Calculated properties

1. K3GaS3 (P21/c): r²SCAN+rVV10 shifted to the HSE06 gap energy at which direct absorption first reaches 1 per micrometre 4.19 eV, theoretical absorption onset relative to the band gap 0.18 eV, energy at which direct absorption first reaches 10 per micrometre 4.66 eV, optical absorption coefficient for vertical transitions at a wavelength of 589 nm 0.00 per μm, η_max of an ideal 0.5 μm thick solar cell (direct transitions only) 0.0 %
2. InGdTeSe (R3m): r²SCAN+rVV10 separation of the two highest valence bands in the VBM spin channel 1.28 eV
3. C12H17Cl3N2Pd (P-1): r²SCAN+rVV10 shifted to the HSE06 gap index of refraction at 26° to the b-axis for a wavelength of 589 nm 1.72, refractive index at 589 nm in a direction 24° from the a axis 1.86, principal index of refraction at λ = 589 nm with vibration direction 61° from c 1.99
4. Ba5In2Sb6 (Pbam): r²SCAN+rVV10 Sb 5s-band center vs. VBM (occupied states) -8.74 eV, number of electrons in occupied 5p states per Sb atom 4.3, Sb 5p-band center vs. VBM (occupied states) -1.74 eV
5. Zr2MgF10 (C2/c): r²SCAN average QTAIM charge of Mg 1.81 e, average QTAIM charge of Zr 2.91 e, average QTAIM charge of F -0.76 e
6. YSc4Hf (Amm2): r²SCAN shear modulus μ 33.6 GPa, Young modulus 84.5 GPa, ν 0.26, density 4.84 g/cc, bulk modulus 58.3 GPa, universal anisotropy index A^U 0.10
7. Ni8Zr3Sc (R3m): r²SCAN average QTAIM charge of Sc 1.49 e, average QTAIM charge of Zr 1.44 e, average QTAIM charge of Ni -0.73 e
8. RuNi3Y2Ge4 (P-4m2): r²SCAN bulk modulus 142 GPa
9. La3Cu4Sn4 (Immm): r²SCAN interband contribution to ε2 at 3 eV 15, interband contribution to ε2 at 5 eV 10
10. La2Cl3 (C2/m): r²SCAN+rVV10 E(VB) − E(VB−1) 0.36 eV
11. CoFe5Ta6 (Immm): r²SCAN ρλ figure of merit along the worst transport axis 12.9 ×10⁻¹⁶ Ω m², current spin polarisation P 41 %
12. CrGaS3 (C2/c): r²SCAN mean Ga Bader volume 12.4 Å3, mean Cr Bader volume 9.8 Å3, mean S Bader volume 23.9 Å3